Computed values

DFT (PBEsol) predicts that ordered Hf0.5Zr0.5RuO4 (C222) (remark: not the ground state) has a density of states within about 0.4 eV of the Fermi level of 0.567 states/eV per atom, a spin polarisation near the Fermi level of -36.80 % and a largest spin moment on one atom of 1.003 μB.
r2SCAN meta-GGA gives KEuPd5Ag5 intermetallic (Cmm2) (remark: doubtful) a density of states within about 0.4 eV of the Fermi level of 0.604 states/eV per atom and a spin polarisation near the Fermi level of 54.62 %.
DFT (PBE) predicts that HfTi4Nb2N7 (hafnium titanium niobium nitride) (R3m) (using the HfTi4V2N7 cell parameters) has a density of states within about 0.4 eV of the Fermi level of 0.378 states/eV per atom.
r2SCAN meta-GGA gives NbC (P63mc) a density of states within about 0.4 eV of the Fermi level of 0.483 states/eV per atom.
DFT (PBE) predicts that ordered HfSTe0.5Se0.5 (P3m1) has a density of states within about 0.4 eV of the Fermi level of 0.154 states/eV per atom.
r2SCAN meta-GGA predicts that L12 Fe3Pd (ferromagnetic) has a density of states within about 0.4 eV of the Fermi level of 0.891 states/eV per atom, a spin polarisation near the Fermi level of -71.40 % and a largest spin moment on one atom of 3.040 μB.
r2SCAN meta-GGA predicts that MnFe2Pt4Ni5 intermetallic (P4mm) has a density of states within about 0.4 eV of the Fermi level of 0.559 states/eV per atom, a spin polarisation near the Fermi level of -40.78 % and a largest spin moment on one atom of 3.795 μB.
DFT (PBE) gives L12 MnZn3 (Pm-3m) (spin polarisation off) (remark: doubtful) a density of states within about 0.4 eV of the Fermi level of 0.921 states/eV per atom.